{"compound": "ordered Sc0.25In0.375Ga0.375N", "space_group": "P3m1", "system": "neutral scandium-on-indium antisite defect (site 3 of 3), 48 atoms per supercell, pure elements as reference", "method": "DFT (PBEsol)", "formation energy E_f [eV]": -3.5}
{"compound": "IrBiTe", "space_group": "P213", "system": "(001) surface, 13.0 Å film", "method": "HSE06 hybrid DFT", "calculated minimum direct band gap [eV]": 0.711}
{"compound": "ordered AgAlSTe0.5Se0.5", "space_group": "P1", "method": "DFT (PBEsol)", "incompressibility [GPa]": 62}
{"compound": "V2W7", "space_group": "P-3m1", "system": "(10-10) face, 11.4 Å thick", "method": "r2SCAN meta-GGA", "calculated Eg [eV]": 0.0}
{"compound": "La2Zn7Ga", "space_group": "P-4m2", "system": "neutral missing lanthanum atom, 30 atoms per supercell", "method": "DFT (PBEsol)", "D(E) averaged from about 0.4 eV below to about 0.4 eV above EF [states/eV per atom]": 0.537}
{"compound": "Ca3PdGa3Ge2", "space_group": "P-62m", "method": "r2SCAN+SOC", "average volume per atom [Å^3/atom]": 20}
{"compound": "VW2GeSi5", "space_group": "Fmm2", "system": "(100) face, 6.8 Å thick", "method": "DFT (PBEsol)", "mean nearest-neighbour (NN) spacing [Å]": 2.539, "film thickness (nucleus to nucleus) [Å]": 4.785, "shortest interatomic distance [Å]": 2.480}
{"compound": "Zr4CN3", "space_group": "P4/mmm", "system": "B substituting for C, 1 in 4", "method": "SOGGA11", "energy of substitution [eV]": 1.3}
{"compound": "Ag2HgI4", "space_group": "I-42m", "system": "(101) face, 22.6 Å thick", "method": "HSE12s", "E_vac − E_VBM [eV]": 6.7}
{"compound": "ordered Ba0.5Sr0.5CaZnN2", "space_group": "Amm2", "method": "AM05", "effective mass of electrons [mₑ]": 0.36}
{"compound": "V5Ru2Fe", "space_group": "I4/mmm", "system": "(100) surface, 10.3 Å film", "method": "r2SCAN meta-GGA", "surface energy γ [J/m²]": 3.0}
{"compound": "MgTiNi4", "space_group": "F-43m", "system": "cobalt substituting for nickel, 1-in-16 replacement", "method": "optB88-vdW", "remark": "doubtful: it includes the strain energy of another functional's geometry", "energy of substitution [eV]": 0.2}
{"compound": "K2NaNbSe4", "space_group": "I-42m", "system": "(100) face, 8.0 Å thick", "method": "HSE06 hybrid DFT", "remark": "doubtful: the cells may differ in a second way, such as a distortion that only some of them made, so their differences needn't come from the stated change", "calculated Eg [eV]": 2.6}
{"compound": "CaZrP2", "space_group": "R3m", "system": "(11-20) surface, 9.4 Å film", "method": "r2SCAN+SOC", "E_vac − E_VBM [eV]": 3.9}
{"compound": "rhombohedral KNbO3", "system": "yttrium substituting for niobium, 1-in-7 replacement", "method": "r2SCAN+D3(BJ)-ATM", "energy of substitution [eV]": 3.2}
{"compound": "HgZn2Se2Te", "space_group": "P3m1", "system": "(11-20) face, 8.4 Å thick", "method": "MS0", "calculated minimum direct band gap [eV]": 1.404}
{"compound": "PbSnSe2", "space_group": "Cmmm", "method": "DFT-LDA", "remark": "doubtful: it includes the strain energy of another functional's geometry", "formation energy per atom [eV per atom]": -0.5}
{"compound": "PdAu4Ag4", "space_group": "I4/mmm", "method": "DFT (PBEsol)", "formation energy per atom [eV per atom]": -0.1}
{"compound": "CoPt2Ni4", "space_group": "R3m", "system": "(11-20) surface, 3.9 Å film", "method": "DFT (PBEsol)", "E_vac − EF [eV]": 4.9}
{"compound": "V3PO7", "space_group": "R3m", "system": "(11-20) face, 12.0 Å thick", "method": "r2SCAN+D3(BJ)-ATM", "E_vac − E_VBM [eV]": 4.5}
{"compound": "K2UO4", "space_group": "I4/mmm", "method": "HSE06 hybrid DFT", "calculated minimum direct band gap [eV]": 4.140}
{"compound": "BaSrIrBiO6", "space_group": "P1", "method": "DFT-LDA", "remark": "doubtful: it includes the strain energy of another functional's geometry", "formation energy per atom [eV per atom]": -2.2}
{"compound": "Ag2CuIn4", "space_group": "C2/m", "system": "(110) face, 4.1 Å thick", "method": "r2SCAN meta-GGA", "surface energy γ [J/m²]": 0.8}
{"compound": "Ba4IrCuZn2", "space_group": "P-6m2", "method": "r2SCAN meta-GGA", "a-axis lattice constant [Å]": 4.483, "cell length c [Å]": 17.20}